According to DFT-PBEsol, RuAl (space group Pm-3m) (constrained to the NiAl lattice) has an avg. NN distance r_NN of 2.478 Å and a mean bond length between the Ru site and its 8 nearest neighbours of 2.478 Å.
According to DFT-r2SCAN, CsCl-type IrGa (space group Pm-3m) (on the lattice of IrAl) has an avg. NN distance r_NN of 2.593 Å and a mean bond length between the Ga site and its 8 nearest neighbours of 2.593 Å.
According to DFT-PBE, a two-dimensional (2D) nanosheet of BN (uniaxially strained by +2.4% along a shortest lattice vector) has an avg. NN distance r_NN of 1.450 Å, a thickness d from the bottommost to the topmost atom of 0.000 Å, a shortest bond length from B to its first coordination sphere of 1.450 Å, a maximum distance from B to its first-shell neighbors of 1.471 Å and an in-plane transverse strain of -0.518 %.
At the DFT-PBEsol level, ordered Cd0.5Zn0.5Te (space group R3m) (constrained to the CdCrTe2 lattice) shows an avg. NN distance r_NN of 2.680 Å and a mean bond length between the Zn site and its 4 nearest neighbours of 2.674 Å.
At the DFT-PBEsol level, PbZrO3 (space group P4mm) (constrained to the PbTiO3 lattice) shows an avg. NN distance r_NN of 2.063 Å and a mean bond length between the Zr site and its 5 nearest neighbours of 1.980 Å.
According to DFT-PBEsol, IrCoAl2 (space group P4/mmm) (+3.6% uniaxial deformation along [001], cell otherwise fixed) has an avg. NN distance r_NN of 2.529 Å, a shortest bond length from Co to its first coordination sphere of 2.503 Å and a maximum distance from Co to its first-shell neighbors of 2.503 Å.
At the DFT-PBEsol level, TiO2 (space group Pnma) ([100]–[001] shear strain: +1.5%) shows an avg. NN distance r_NN of 1.824 Å, a shortest bond length from O to its first coordination sphere of 1.768 Å and a maximum distance from O to its first-shell neighbors of 1.977 Å.
According to DFT-PBE, LiNbO2 (space group P63/mmc) (+1% biaxial strain in the (0001) plane, other dimensions held) has an avg. NN distance r_NN of 2.149 Å, a shortest bond length from Li to its first coordination sphere of 2.147 Å and a maximum distance from Li to its first-shell neighbors of 2.147 Å.
According to DFT-PBEsol, V4Fe4CO (space group Pmmm) (on the lattice of Mn4Fe4CO) has an avg. NN distance r_NN of 2.036 Å and a mean bond length between the V site and its 2 nearest neighbours of 1.887 Å.
According to DFT-PBEsol, Rb2AuCuO2 (space group C2/m) (constrained to the Cs2AuCuO2 lattice) has an avg. NN distance r_NN of 2.217 Å and a mean bond length between the Rb site and its 3 nearest neighbours of 2.965 Å.
At the DFT-PBEsol level, VZr (space group Pm-3m) (+2.4% uniaxial deformation along [001], cell otherwise fixed) shows an avg. NN distance r_NN of 2.896 Å, a shortest bond length from V to its first coordination sphere of 2.896 Å and a maximum distance from V to its first-shell neighbors of 2.896 Å.
At the DFT-PBEsol level, cubic Laves phase SrIr2 ((001)-plane biaxial strain: +2%, cell clamped out of plane) shows an avg. NN distance r_NN of 2.881 Å, a shortest bond length from Sr to its first coordination sphere of 3.182 Å and a maximum distance from Sr to its first-shell neighbors of 3.356 Å.
According to PBE+D3(BJ), 1T-HfSe2 (space group P-3m1) ((0001)-plane biaxial strain: -3%, cell clamped out of plane) has an avg. NN distance r_NN of 2.646 Å, a shortest bond length from Se to its first coordination sphere of 2.646 Å and a maximum distance from Se to its first-shell neighbors of 2.646 Å.
According to DFT-PBEsol, double perovskite La2CrFeO6 (space group R-3) (+3% uniaxial deformation along [1-100], cell otherwise fixed) has an avg. NN distance r_NN of 2.050 Å, a shortest bond length from Cr to its first coordination sphere of 1.941 Å and a maximum distance from Cr to its first-shell neighbors of 1.961 Å.
At the DFT-PBE level, KRbCd2F6 (space group Fm-3m) (on the lattice of KRbMn2F6) shows an avg. NN distance r_NN of 2.308 Å and a mean bond length between the Cd site and its 6 nearest neighbours of 2.131 Å.
At the DFT-PBE level, TiN (space group Fm-3m) (on the lattice of VN) shows an avg. NN distance r_NN of 2.058 Å and a mean bond length between the Ti site and its 6 nearest neighbours of 2.058 Å.
According to DFT-PBEsol, MnP-type PdGe (space group Pnma) (+2% biaxial strain in the (010) plane, other dimensions held) has an avg. NN distance r_NN of 2.506 Å, a shortest bond length from Pd to its first coordination sphere of 2.506 Å and a maximum distance from Pd to its first-shell neighbors of 3.006 Å.
According to DFT-PBEsol, NaLiCrO4 (space group Cmcm) ([001]–[100] shear strain: +6.75%) has an avg. NN distance r_NN of 1.784 Å, a shortest bond length from Li to its first coordination sphere of 1.976 Å and a maximum distance from Li to its first-shell neighbors of 2.055 Å.
According to DFT-PBEsol, ZrNb3O8 (space group Pm) (constrained to the ZrTi3O8 lattice) has an avg. NN distance r_NN of 1.910 Å and a mean bond length between the Nb site and its 5 nearest neighbours of 1.993 Å.
According to DFT-PBEsol, InP ((001)-plane biaxial strain: +3%, cell clamped out of plane) has an avg. NN distance r_NN of 2.593 Å, a shortest bond length from P to its first coordination sphere of 2.593 Å and a maximum distance from P to its first-shell neighbors of 2.593 Å.
At the DFT (LDA) level, a two-dimensional (2D) nanosheet of GeIn2STe3 (constrained to the GeAs2STe3 lattice) shows an avg. NN distance r_NN of 2.741 Å, a thickness d from the bottommost to the topmost atom of 10.26 Å and a mean bond length between the In site and its 6 nearest neighbours of 2.848 Å.
According to DFT-PBE, Sr3PbF8 (space group Cmmm) (constrained to the Ca3PbF8 lattice) has an avg. NN distance r_NN of 2.428 Å and a mean bond length between the Sr site and its 8 nearest neighbours of 2.430 Å.
According to DFT (LDA), BaSrZr2O6 (space group P4/mmm) ((001)-plane biaxial strain: -4.5%, cell clamped out of plane) has an avg. NN distance r_NN of 2.145 Å, a shortest bond length from Zr to its first coordination sphere of 1.964 Å and a maximum distance from Zr to its first-shell neighbors of 2.083 Å.
At the DFT-PBEsol level, Mn2FeNi3 (space group Pmmm) (-3% uniaxial deformation along [100], cell otherwise fixed) shows an avg. NN distance r_NN of 2.359 Å, a shortest bond length from Fe to its first coordination sphere of 2.359 Å and a maximum distance from Fe to its first-shell neighbors of 2.464 Å.